compound & space group & case & functional & calculated energy band gap [eV] & expt. \\
\hline
Cu2Th3S7 & P1, No. 1 & - & hybrid DFT (HSE06) & 2.6 & - \\
NiIrAs2Se2 & Pc, No. 7 & - & DFT (r2SCAN) & 0.0 & - \\
LiCaTeI & P-3m1, No. 164 & - & hybrid DFT (HSE06) & 3.6 & - \\
Sr2CuAsTe & P6_3/mmc, No. 194 & - & DD-r²SCANH with spin-orbit coupling & 1.2 & - \\
MgNiO3 & R-3, No. 148 & - & r²SCAN+rVV10 & 1.6 & - \\
willemite (Zn2SiO4) & - & - & hybrid DFT (HSE06) & 4.9 & band gap 5.4 eV (willemite) \\
ordered Mg0.25Hg0.5Cd0.25S & I-42m, No. 121 & - & DD-RSH-CAM with spin-orbit coupling & 2.2 & - \\
Hf16Ti6IrNbO48 & Cmmm, No. 65 & start: r²SCAN & GW (G₀W₀@r²SCAN) & 2.8 & - \\
ZnBe2Te3 & Cc, No. 9 & - & hybrid DFT (HSE06) & 2.8 & - \\
GeSi3O & P3, No. 143 & - & hybrid DFT (HSE06) & 1.2 & - \\
CrFe2 & P-3m1, No. 164 & - & DFT (r2SCAN) & 0.0 & - \\
ordered Ga0.5Al0.5As & Pna2_1, No. 33 & - & hybrid DFT (HSE06) & 1.9 & - \\